First-principles data

Calculations on Sr4ZnTl in P4/mmm, No. 123 with DFT-HSE06 yield a density of states within about 0.2 eV of the Fermi level of 0.697 states/eV per atom, a shear modulus (Hill average) of 14.66 GPa, a Young's modulus (Hill average) of 34.58 GPa, an elastic constant C11 of 43.99 GPa, an elastic constant C12 of 3.07 GPa and an elastic constant C13 of 9.72 GPa.

With Stillinger-Weber (force field), we obtain for CdHg3ZnTe5 in R3m, No. 160 a shear modulus (Hill average) of 16.41 GPa, a Young's modulus (Hill average) of 43.88 GPa, an elastic constant C11 of 71.29 GPa, an elastic constant C12 of 34.62 GPa, an elastic constant C13 of 30.89 GPa and an elastic constant C33 of 68.78 GPa.

With DFT-PBEsol, we obtain for K2NiF4-type barium orthostannate ((001) in-plane biaxial strain of -0.8%) a theoretical smallest direct gap of 3.206 eV.

With HSE12, we obtain for Al3NPAs in P3m1, No. 156 ((11-20) in-plane biaxial strain of -0.5%) a theoretical smallest direct gap of 0.479 eV, an energy relative to the unstrained cell of 0.757 meV/atom and a mean in-plane stress, positive in tension of -1.262 GPa.

With DFT-HSE06, we obtain for LiMgPtSn in F-43m, No. 216 a density of states within about 0.2 eV of the Fermi level of 0.232 states/eV per atom and a mean Fermi velocity of 11.40 10⁵ m/s.

Calculations on cobalt monosilicide (CoSi) in Immm, No. 71 (+3.38% [010]/[001] shear strain) with DFT-PBEsol yield a density of states within about 0.2 eV of the Fermi level of 0.568 states/eV per atom, a mean Fermi velocity of 2.869 10⁵ m/s, an energy relative to the unstrained cell of 5.730 meV/atom and a shear stress of 4.762 GPa.

Calculations on RbCs2As in Fm-3m, No. 225 with DFT-PBEsol (remark: doubtful) yield a mean electronic relative permittivity of 7.803 and a long-wavelength refractive index (mean over directions) of 2.793.

With DFT-r2SCAN, we obtain for PbZnS2 in Pmn21 (at 1 GPa) a theoretical band gap of 0.66 eV.